Computed values

r2SCAN+rVV10 run on FrSbO3 (space group R-3) finished: distance between the nearest antimony and oxygen atoms = 2.00 Å, distance between the nearest francium and oxygen atoms = 2.81 Å
r2SCAN+rVV10 run on C9H6BrClO (space group P2_1/c) finished: distance between the nearest carbon and hydrogen atoms = 1.08 Å, distance between the nearest carbon and oxygen atoms = 1.21 Å, distance between nearest carbon atoms = 1.38 Å, distance between the nearest carbon and chlorine atoms = 1.78 Å, distance between the nearest carbon and bromine atoms = 1.97 Å
r2SCAN run on K3ReO2(CN)4 (space group P-1) finished: distance between the nearest carbon and nitrogen atoms = 1.16 Å, distance between the nearest rhenium and oxygen atoms = 1.79 Å, distance between the nearest potassium and oxygen atoms = 2.79 Å
r2SCAN run on CuTh2(PO4)3 (space group C2/c) finished: distance between the nearest phosphorus and oxygen atoms = 1.52 Å, distance between the nearest copper and oxygen atoms = 1.83 Å, distance between the nearest thorium and oxygen atoms = 2.28 Å
r2SCAN run on Ti4Ni3Ir (space group R-3m) finished: distance between the nearest titanium and nickel atoms = 2.51 Å, distance between the nearest titanium and iridium atoms = 2.65 Å
r2SCAN run on Pd4Cu5B (space group C2/m) finished: distance between the nearest palladium and boron atoms = 2.05 Å, distance between nearest copper atoms = 2.51 Å, distance between the nearest palladium and copper atoms = 2.55 Å
r2SCAN run on TiNi15Al4 (space group P4/mmm) finished: distance between the nearest nickel and aluminum atoms = 2.48 Å, distance between nearest nickel atoms = 2.49 Å, distance between the nearest titanium and nickel atoms = 2.50 Å
r2SCAN+U run on FrNiFeF6 (space group Imma) finished: distance between the nearest iron and fluorine atoms = 1.92 Å, distance between the nearest nickel and fluorine atoms = 1.97 Å, distance between the nearest francium and fluorine atoms = 3.10 Å
r2SCAN run on Zr4SiC2S (space group P-6m2) finished: distance between the nearest zirconium and carbon atoms = 2.31 Å, distance between the nearest zirconium and sulfur atoms = 2.67 Å, distance between the nearest zirconium and silicon atoms = 2.86 Å
r2SCAN run on Na6PuO6 (space group R-3) finished: distance between the nearest plutonium and oxygen atoms = 2.09 Å, distance between the nearest sodium and oxygen atoms = 2.29 Å
r2SCAN+U+rVV10 run on FeW2Cl10 (space group C2/c) finished: distance between the nearest tungsten and chlorine atoms = 2.26 Å, distance between the nearest iron and chlorine atoms = 2.41 Å
r2SCAN+rVV10 run on Rb4Np3SbTe8 (space group R-3m) finished: distance between the nearest antimony and tellurium atoms = 3.12 Å, distance between the nearest neptunium and tellurium atoms = 3.17 Å, distance between the nearest rubidium and tellurium atoms = 3.62 Å
r2SCAN run on SrSiF (space group R-3m) finished: distance between the nearest strontium and fluorine atoms = 2.47 Å, distance between nearest silicon atoms = 2.49 Å
r2SCAN run on CaBeNbN3 (space group P2_1/m) finished: distance between the nearest beryllium and nitrogen atoms = 1.69 Å, distance between the nearest niobium and nitrogen atoms = 2.05 Å, distance between the nearest calcium and nitrogen atoms = 2.44 Å
r2SCAN run on TbCoSn2 (space group P-1) finished: distance between the nearest cobalt and tin atoms = 2.45 Å, distance between the nearest terbium and cobalt atoms = 3.18 Å
r2SCAN+rVV10 run on KPbBeBr5 (space group C2/c) finished: distance between the nearest beryllium and bromine atoms = 2.19 Å, distance between the nearest lead and bromine atoms = 2.89 Å, distance between the nearest potassium and bromine atoms = 3.13 Å
r2SCAN run on Mg2VAu8 (space group C2/m) finished: distance between the nearest magnesium and gold atoms = 2.81 Å, distance between the nearest vanadium and gold atoms = 2.83 Å, distance between nearest gold atoms = 2.84 Å
r2SCAN run on Ca3Ni6RuB2 (space group R-3m) finished: distance between the nearest nickel and boron atoms = 2.01 Å, distance between the nearest nickel and ruthenium atoms = 2.64 Å, distance between the nearest calcium and nickel atoms = 2.90 Å, distance between the nearest calcium and ruthenium atoms = 2.98 Å
r2SCAN+rVV10 run on WO2F2 (space group Cc) finished: distance between the nearest tungsten and oxygen atoms = 1.75 Å, distance between the nearest tungsten and fluorine atoms = 1.86 Å
r2SCAN run on Ba5(AsO4)2(SO4)S (space group Pm) finished: distance between the nearest sulfur and oxygen atoms = 1.48 Å, distance between the nearest arsenic and oxygen atoms = 1.69 Å, distance between the nearest barium and oxygen atoms = 2.66 Å, distance between the nearest barium and sulfur atoms = 3.11 Å
r2SCAN run on Cs3Na2LaF9 (space group P-3m1) finished: distance between the nearest sodium and fluorine atoms = 2.25 Å, distance between the nearest lanthanum and fluorine atoms = 2.31 Å, distance between the nearest cesium and fluorine atoms = 3.11 Å
r2SCAN run on Sc2AuGe (space group P2_1/m) finished: distance between the nearest gold and germanium atoms = 2.74 Å, distance between the nearest scandium and gold atoms = 2.81 Å, distance between the nearest scandium and germanium atoms = 2.81 Å
r2SCAN+rVV10 run on NbNiSe3 (space group P21/m) finished: distance between the nearest nickel and selenium atoms = 2.29 Å, distance between the nearest niobium and selenium atoms = 2.47 Å
r2SCAN run on NiPt2Zn8 (space group Immm) finished: distance between the nearest nickel and zinc atoms = 2.50 Å, distance between the nearest platinum and zinc atoms = 2.59 Å, distance between nearest zinc atoms = 2.59 Å
r2SCAN run on La6Au3N2 (space group I4/mmm) finished: distance between the nearest lanthanum and nitrogen atoms = 2.28 Å, distance between the nearest lanthanum and gold atoms = 3.08 Å
r2SCAN run on Hf2NbSi2 (space group P4/mbm) finished: distance between nearest silicon atoms = 2.41 Å, distance between the nearest hafnium and silicon atoms = 2.67 Å, distance between the nearest niobium and silicon atoms = 2.70 Å
r2SCAN run on Ni3AlGe (space group P-1) finished: distance between the nearest nickel and germanium atoms = 2.39 Å, distance between nearest nickel atoms = 2.39 Å, distance between the nearest nickel and aluminum atoms = 2.40 Å
r2SCAN+rVV10 run on KTlAg2I4 (space group I222) finished: distance between the nearest silver and iodine atoms = 2.66 Å, distance between the nearest potassium and iodine atoms = 3.50 Å, distance between the nearest thallium and iodine atoms = 3.50 Å
r2SCAN run on Ag3HfBr2F6 (space group C2/m) finished: distance between the nearest hafnium and fluorine atoms = 2.00 Å, distance between the nearest silver and fluorine atoms = 2.42 Å, distance between the nearest silver and bromine atoms = 2.58 Å
r2SCAN run on La3PdN (space group Pnma) finished: distance between the nearest lanthanum and nitrogen atoms = 2.60 Å, distance between the nearest lanthanum and palladium atoms = 2.97 Å
r2SCAN run on YScCTe (space group P-3m1) finished: distance between the nearest scandium and carbon atoms = 2.45 Å, distance between the nearest yttrium and carbon atoms = 2.53 Å, distance between the nearest scandium and tellurium atoms = 2.95 Å
r2SCAN run on ZrMnP (space group P2_1/m) finished: distance between the nearest manganese and phosphorus atoms = 2.39 Å, distance between the nearest zirconium and phosphorus atoms = 2.68 Å